Computed values

MgAl<sub>2</sub>Te<sub>4</sub>(100) (space group I-4) (atoms: as cut, against: water) was studied in band alignment (HSE06, as a correction to r²SCAN+rVV10), where its HSE06 driving force for photocatalytic H₂ evolution at pH 7 equals 0.27 eV, its HSE06 driving force for water oxidation at pH 7 equals 1.44 eV and its min(HER margin, OER margin) at pH = 7 from HSE06 equals 0.27 eV.

W<sub>3</sub>Mo<sub>6</sub>Se<sub>4</sub>S<sub>38</sub>(001) (space group C2) (against: water) was studied in band alignment (HSE06, as a correction to r²SCAN+rVV10), where its HSE06 driving force for photocatalytic H₂ evolution at pH 7 equals 0.25 eV, its HSE06 driving force for water oxidation at pH 7 equals 0.84 eV and its lower of the HER and OER driving forces at pH 7 for the most stable facet (HSE06) equals 0.25 eV.

The (100) surface of ZnMo2O4 (space group C2/c) (against: water) was studied in band alignment (HSE06, as a correction to r²SCAN+U), where its HSE06 driving force for photocatalytic H₂ evolution at pH 7 equals 1.74 eV, its HSE06 driving force for water oxidation at pH 7 equals -1.08 eV and its min(HER margin, OER margin) at pH = 7 from HSE06 equals -1.08 eV.

Within band alignment (HSE06, as a correction to r²SCAN+rVV10), the (310) surface of Mg4CdS5 (space group I4/m) (against: water) is found to have a HSE06 driving force for photocatalytic H₂ evolution at pH 7 of 1.33 eV, a HSE06 driving force for water oxidation at pH 7 of 0.53 eV and a lower of the HER and OER driving forces at pH 7 for the most stable facet (HSE06) of 0.53 eV.

Mg<sub>3</sub>CdS<sub>4</sub>(001) (space group I4/mmm) (against: water) was studied in band alignment (HSE06, as a correction to r²SCAN+rVV10), where its HSE06 driving force for photocatalytic H₂ evolution at pH 7 equals 0.61 eV, its HSE06 driving force for water oxidation at pH 7 equals 0.11 eV and its lower of the HER and OER driving forces at pH 7 for the most stable facet (HSE06) equals 0.11 eV.

Na<sub>3</sub>YIn<sub>2</sub>S<sub>6</sub>(131) (space group C2/m) (atoms: as cut, against: water) was studied in band alignment (HSE06, as a correction to r²SCAN), where its HSE06 driving force for photocatalytic H₂ evolution at pH 7 equals 1.40 eV, its HSE06 driving force for water oxidation at pH 7 equals 0.45 eV and its min(HER margin, OER margin) at pH = 7 from HSE06 equals 0.45 eV.

GeSi<sub>11</sub>C<sub>12</sub>(10-10) (space group P31m) (against: water) was studied in band alignment (HSE06, as a correction to r²SCAN+rVV10), where its HSE06 driving force for photocatalytic H₂ evolution at pH 7 equals 0.96 eV, its HSE06 driving force for water oxidation at pH 7 equals 0.95 eV and its lower of the HER and OER driving forces at pH 7 for the most stable facet (HSE06) equals 0.95 eV.

AsP<sub>3</sub>S<sub>6</sub>(001) (space group P2<sub>1</sub>/m) was studied in band alignment (HSE06, as a correction to r²SCAN+rVV10) (remark: about 0.5 eV more on a face of like energy), where its HSE06 driving force for photocatalytic H₂ evolution at pH 7 equals 0.87 eV.